Simulation summary

cubic InP (F4̄3m); PBEsol+D3(BJ); calculated widest band gap in the vicinity of the Fermi level 0.496 eV; calculated occupied-unoccupied gap 0.496 eV [observed: band gap 1.34 eV (zinc blende, 300 K)]
β-Sn (100) (I4₁/amd), 5.9 Å thick; DFT-PBE; WF 3.91 eV [observed: work function 4.4 eV ((100) face)]
ZrNbSi2 (R-3m), (11-20) surface, 7.4 Å film; DFT-PBE; WF 4.30 eV
tetragonal BiO₂TeY (I4mm), point defect Yᵢ⁰, 25 atoms per supercell; DFT (LDA); greatest distance moved by any host atom 2.102 Å
cubic AlMg₃Pt₂ (Fd3̄m), point defect V_Mg⁰, 24-atom host supercell, chemical potentials taken from the elemental phases; DFT-PBEsol (remark: doubtful); formation energy 2.00 eV
YCoGa5 (P4/mmm), Zr substituting for Y, 1 in 4; WC; density of states within about 0.4 eV of the Fermi energy 0.347 states/eV per atom
orthorhombic SiTi (010) (Cmmm), 8.3 Å thick; DFT-PBEsol; density of states within about 0.2 eV of the Fermi energy 0.854 states/eV per atom
tetragonal HfN₂Nb (P4/mmm); LAK; calculated energy band gap 0.00 eV